First-principles data

| Compound | System | Functional | Remark | Result |
|---|---|---|---|---|
| amorphous Ga2O3 network | reaction Ga-O + H2S → Ga-SH + H-O of one molecule with one Ga-O bond, at a typical 1.88 Å bond making Ga–O–Ga angles of 123° and 136°, target Ga bonded to 4 O, leaving O to 3 Ga | PBE0-D3(BJ) on r2SCAN+rVV10 geometries | a learned potential made the glass | calculated electronic gap of the cell at k = 0 before the gas molecule enters 4.52 eV |
| amorphous Nb2O5 network | reaction Nb-O + NH3 → Nb-NH2 + H-O of one molecule with one Nb-O bond, at a typical 2.01 Å bond making Nb–O–Nb angles of 105° and 124°, target Nb bonded to 5 O, leaving O to 3 Nb | PBE0-D3(BJ) on r2SCAN+rVV10 geometries | a learned potential made the glass | calculated electronic gap of the cell at k = 0 before the gas molecule enters 4.86 eV; calculated Γ-point band gap of the supercell in the pre-reaction complex 4.92 eV; calculated E_g(Γ) at the transition state 4.66 eV; calculated band gap E_g of the simulation cell (Γ point, product) 4.49 eV |
| amorphous LaAlO3 network | reaction La-O + CH3OH → La-OCH3 + H-O of one molecule with one La-O bond, one 2.79 Å bond, chosen for its low-lying saddle point, between the attacked La (bonded to 6 O) and the leaving O (bonded to 4 La, at 87°, 127° and 130° to the bond) | r2SCAN+rVV10 | a learned potential made the glass | calculated electronic gap of the cell at k = 0 before the gas molecule enters 4.15 eV |
| amorphous GeSe | reaction Ge-Ge + H2O → Ge-OH + H-Ge of one molecule with one Ge-Ge bond, at one 2.59 Å bond picked for a low transition state and for a low product, with the attacked Ge bonded to 2 Se and 1 Ge, and the leaving Ge to 3 Se and 1 Ge at angles of 107°, 116° and 122° to the bond | PBE0-D3(BJ) on r2SCAN+rVV10 geometries | a learned potential made the glass; the highest of 2 saddles | calculated E_g(Γ) at the transition state 1.94 eV |
| amorphous ZrSiO4 network | reaction Si-O + H2 → Si-H + H-O of one molecule with one Si-O bond, attack on the Si of one SiO4 unit, at a 1.67 Å bond selected for a low-lying product, leaving O shared by 1 Si and 2 Zr at 98° and 105° to that bond | PBE0-D3(BJ) on r2SCAN+rVV10 geometries | a learned potential made the glass | calculated electronic gap of the cell at k = 0 before the gas molecule enters 6.26 eV; calculated Γ-point band gap of the supercell in the pre-reaction complex 6.28 eV; calculated E_g(Γ) at the transition state 6.15 eV; calculated band gap E_g of the simulation cell (Γ point, product) 6.06 eV |
| amorphous Hf2Si2O5N2 | reaction Hf-N + HCl → Hf-Cl + H-N of one molecule with one Hf-N bond, at one 2.55 Å bond picked as typical, with the attacked Hf bonded to 3 N and 3 O, and the leaving N to 2 Si and 2 Hf at angles of 94°, 97° and 132° to the bond | PBE0-D3(BJ) on r2SCAN+rVV10 geometries | a learned potential made the glass; the molecule falls apart with no barrier; the attacked bond doesn't fully break | calculated band gap E_g of the simulation cell (Γ point, product) 4.75 eV |
| amorphous As2Se3 network | reaction As-Se + HCl → As-Cl + H-Se of one molecule with one As-Se bond, one representative site, d(As–Se) = 2.41 Å, ∠As–Se–As = 93°, attacked As bound to 3 Se, leaving Se to 2 As | PBE0-D3(BJ) on r2SCAN+rVV10 geometries | a learned potential made the glass; the highest of 2 saddles | calculated E_g(Γ) at the transition state 2.58 eV |
| Si30B8O72 glass (a borosilicate with cation ratio B:Si = 4:15) | reaction Si-O + HCl → Si-Cl + H-O of one molecule with one Si-O bond, one site selected for low TS energy, d(Si–O) = 1.62 Å, ∠Si–O–B = 136°, attacked Si with 4 O neighbors, leaving O with 1 B and 1 Si | PBE0-D3(BJ) on r2SCAN+rVV10 geometries | the glass is a bond-switching model | calculated electronic gap of the cell at k = 0 before the gas molecule enters 8.24 eV; calculated Γ-point band gap of the supercell in the pre-reaction complex 7.97 eV; calculated E_g(Γ) at the transition state 7.71 eV; calculated band gap E_g of the simulation cell (Γ point, product) 8.26 eV |
| amorphous ZnSnO3 | reaction Sn-O + H2 → Sn-H + H-O of one molecule with one Sn-O bond, at one 2 Å bond picked as typical, with the attacked Sn bonded to 5 O, and the leaving O to 2 Sn and 1 Zn at angles of 126° and 132° to the bond | PBE0-D3(BJ) on r2SCAN+rVV10 geometries | a learned potential made the glass | calculated electronic gap of the cell at k = 0 before the gas molecule enters 3.13 eV; calculated Γ-point band gap of the supercell in the pre-reaction complex 3.22 eV |
| amorphous Y2O3 network | reaction Y-O + NH3 → Y-NH2 + H-O of one molecule with one Y-O bond, for one 2.19 Å Y–O bond chosen for its low-energy transition state, attacked Y coordinated by 6 O, leaving O by 3 Y, Y–O–Y angles 113° and 124° to that bond | PBE0-D3(BJ) on r2SCAN+rVV10 geometries | a learned potential made the glass; the attacked bond doesn't fully break | calculated E_g(Γ) at the transition state 5.88 eV; calculated band gap E_g of the simulation cell (Γ point, product) 5.84 eV |
| amorphous WO3 | reaction W-O + H2S → W-SH + H-O of one molecule with one W-O bond, at one 1.7 Å bond picked for a low transition state, with the attacked W bonded to 4 O, and the leaving O to 1 W | PBE0-D3(BJ) on r2SCAN+rVV10 geometries | a learned potential made the glass; its cells are open ones, with large voids; the attacked bond doesn't fully break | calculated E_g(Γ) at the transition state 3.53 eV; calculated band gap E_g of the simulation cell (Γ point, product) 3.53 eV |
| amorphous SiOCN (hydrogen content 11 at.%, cell composition Si40O40N18C10H14) | reaction Si-N + CH3OH → Si-OCH3 + H-N of one molecule with one Si-N bond, one bond picked for low TS energy, r = 1.74 Å, attacked Si coordination: 1 O + 3 N, leaving N coordination: 3 Si (110°, 115° to the bond) | PBE0-D3(BJ) on r2SCAN+rVV10 geometries | the glass is a bond-switching model; the attacked bond doesn't fully break | calculated E_g(Γ) at the transition state 6.04 eV; calculated band gap E_g of the simulation cell (Γ point, product) 5.96 eV |
| amorphous Si2N2O | reaction Si-N + CH3OH → Si-OCH3 + H-N of one molecule with one Si-N bond, at one 1.72 Å bond picked for a low transition state, with the attacked Si bonded to 1 O and 3 N, and the leaving N to 3 Si at angles of 87° and 122° to the bond | PBE0-D3(BJ) on r2SCAN+rVV10 geometries | a learned potential made the glass; the attacked bond doesn't fully break | calculated E_g(Γ) at the transition state 4.98 eV; calculated band gap E_g of the simulation cell (Γ point, product) 5.00 eV |
| a-SiC:H with 42 at.% H (modeled as Si40C44H60) | reaction Si-CH3 + CH3OH → Si-OCH3 + CH4 of one molecule with one Si-CH3 bond, one 1.89 Å Si–C bond selected for low product energy, attacked Si with 4 C neighbours, leaving C with 3 H and 1 Si neighbours at 104°, 109° and 122° to the bond | r2SCAN+rVV10 | the glass is a bond-switching model | calculated electronic gap of the cell at k = 0 before the gas molecule enters 2.92 eV; calculated Γ-point band gap of the supercell in the pre-reaction complex 2.94 eV; calculated E_g(Γ) at the transition state 2.89 eV; calculated band gap E_g of the simulation cell (Γ point, product) 2.93 eV |
| amorphous Y2Si2O7 | reaction Si-O + HF → Si-F + H-O of one molecule with one Si-O bond, at one 1.64 Å bond picked as typical, with the attacked Si bonded to 4 O, and the leaving O to 2 Si at an angle of 134° to the bond | PBE0-D3(BJ) on r2SCAN+rVV10 geometries | a learned potential made the glass; leaves out any barrier to the bond's final parting | calculated E_g(Γ) at the transition state 6.86 eV |
| amorphous InGaZnO4 network | reaction Zn-O + H2 → Zn-H + H-O of one molecule with one Zn-O bond, one representative bond, r = 2.06 Å, attacked atom Zn (neighbors O ×5), leaving atom O (neighbors Zn ×2, In ×2, angles to the bond 84°/115°/138°) | PBE0-D3(BJ) on r2SCAN+rVV10 geometries | a learned potential made the glass; reducing the cations instead may be far more favourable | calculated E_g(Γ) at the transition state 2.89 eV; calculated band gap E_g of the simulation cell (Γ point, product) 3.35 eV |